Crystal & Functional & Result \\
\hline
ligand-exchange pathway from AlH(C2H5)2 + SiH4 to AlH2(C2H5) + SiH3CH2CH3 in the gas phase & ωB97X-D3(BJ) & distance between the newly bonded Al and H atoms in the first product 1.59 Å; Mayer bond order of the first product's new aluminum–hydrogen bond 0.95; Al Hirshfeld charge (first product) 0.51 e; new Si–C bond length in the second product 1.87 Å; MBO of the newly formed Si–C bond in product 2 1.06; Si Hirshfeld charge (product 2) 0.30 e \\
homogeneous gas-phase protolytic reaction between AlH2Cl and H2 producing AlH3 and HCl & ωB97X-D3(BJ) & distance between the newly bonded Al and H atoms in the first product 1.59 Å; Mayer bond order of the first product's new aluminum–hydrogen bond 0.95; Al Hirshfeld charge (first product) 0.49 e; new H–Cl bond length in the second product 1.28 Å; MBO of the newly formed H–Cl bond in product 2 0.99 \\